Simulation summary

- CH₃OH* → CH₂OH* + H* on Ru(0001) precovered with 0.6 cymene nm⁻², 1.59 nm² cell, cymene: p-cymene: r²SCAN+rVV10//rev-vdW-DF2 (remark: the same calculation in rev-vdW-DF2 missed its lab check on clean surfaces' barriers; any barrier to entering the layer is left out) transition-state energy referenced to the vapour-phase reactant -0.17 eV
- reaction MoH2(EtCp)2* → MoH(EtCp)2* + H* on Mo(110) precovered with 9.1 NH per nm², periodic surface cell of 1.75 square nanometres: r²SCAN+rVV10//rev-vdW-DF2 (remark: the same calculation in rev-vdW-DF2 missed its lab check on clean surfaces' barriers; the layer has a lower arrangement that the search missed; the barrier may be far too high, as the path may not begin at the reactant's lowest pose) transition-state energy referenced to the vapour-phase reactant -2.45 eV, E_TS(covered) − E_TS(clean), both relative to the gas phase 2.60 eV
- reaction Cu(P(CH3)3)(Cp)* → Cu(Cp)* + P(CH3)3* on Al-terminated θ-CuAl2(001) precovered with 2.7 CH3CH(CH2)CH3 per nm², periodic surface cell of 1.83 square nanometres: optB88-vdW//rev-vdW-DF2 (remark: the same calculation in rev-vdW-DF2 missed its lab check on clean surfaces' barriers; the surface itself rearranges; the layer rearranges into a higher form than its reference, and a lower one may exist; the search may have missed a lower arrangement of the layer) transition-state energy referenced to the vapour-phase reactant -1.72 eV, E_TS(covered) − E_TS(clean), both relative to the gas phase -0.14 eV
- splitting of surface-bound CH₃CH₂OH into surface-bound CH₃CH₂O and one hydrogen adatom on iridium (111) precovered with methylcyclopentadienyl at an areal density of 1.9 nm⁻², periodic surface cell of 1.61 square nanometres: RPBE//rev-vdW-DF2 (remark: any barrier to entering the layer is left out) transition-state energy referenced to the vapour-phase reactant 1.04 eV
- surface reaction SiCl₄(ads) → SiCl₃(ads) + Cl(ads) on Co/Si-terminated CoSi(100) initially covered with PF₃ at 3.4 per nm², periodic surface cell of 1.17 square nanometres: r²SCAN+rVV10//rev-vdW-DF2 (remark: the same calculation in rev-vdW-DF2 missed its lab check on clean surfaces' barriers; any barrier to entering the layer is left out; DFT didn't follow the whole path; the slab's lower magnetic state isn't used) transition-state energy referenced to the vapour-phase reactant -0.39 eV
- dissociation of adsorbed Si₃H₈ into adsorbed SiH₃SiHSiH₃ and H on Mo/Si-terminated tetragonal MoSi₂(110): r²SCAN+rVV10//rev-vdW-DF2 (remark: the same calculation in rev-vdW-DF2 missed its lab check; it probably has a faster way to split) transition-state energy referenced to the vapour-phase reactant -3.19 eV
- surface reaction Si₂Cl₆(ads) → 2 SiCl₃(ads) on Si-terminated NbSi₂(10-12) with 6.5 CH₃ per nm² coadsorbed, periodic surface cell of 1.53 square nanometres: RPBE//rev-vdW-DF2 (remark: the surface itself rearranges; the layer rearranges into a higher form than its reference, and a lower one may exist; may include a further rebuilding of the surface; any barrier to entering the layer is left out; further bonds break past the saddle) transition-state energy referenced to the vapour-phase reactant 3.79 eV
- the reaction CH3CH(CH3)CH3* → CH3CH(CH2)CH3* + H* on Al-terminated NiAl(100): RPBE//rev-vdW-DF2 transition-state energy referenced to the vapour-phase reactant 1.37 eV